Simulation summary

r2SCAN+rVV10 run on pilsenite (Bi4Te3) (R-3m, #166) finished: formation enthalpy = -0.2 eV atom⁻¹